Simulation summary

triclinic NiO<sub>2</sub>F<sub>2</sub> (No. 2) by LDA+U → hole effective mass m<sub>h</sub>* harmonically averaged over directions 3.517 m_e